Calculated properties

Within ωB97M-V//r2SCAN+rVV10, the reaction SiH4(g) + H* → SiH3* + H2(g) (exchange with a surface group; the molecule's Si atom gives one of its own H atoms to the leaving group, and takes the surface's) at a surface Si atom on H-terminated Si(110) (1.25 nm² simulation cell) (remark: not checked against measurements) is found to have an adsorption energy before reaction (negative if bound) of -0.17 eV, a reaction energy (from the separated reactants to the separated products) of -0.01 eV, a reaction energy (from the separated reactants to the adsorbed products, before desorption) of -0.03 eV and a desorption energy of the gaseous product of 0.02 eV. Within HSE06-D3(BJ)//r2SCAN+rVV10, the reaction O-H* + Zr(NMe2)4 → O-Zr(NMe2)3* + HNMe2 (first ligand exchange) on hydroxylated α-cristobalite SiO2(101) with 4.9 single silanols per nm² (1.63 nm² simulation cell) (remark: not checked against measurements) is found to have an adsorption energy before reaction (negative if bound) of -1.15 eV, a reaction energy (from the separated reactants to the separated products) of -1.78 eV, a reaction energy (from the separated reactants to the separated products, at the best site found) of -1.94 eV, a reaction energy (from the separated reactants to the adsorbed products, before desorption) of -2.61 eV and a desorption energy of the gaseous product of 0.83 eV.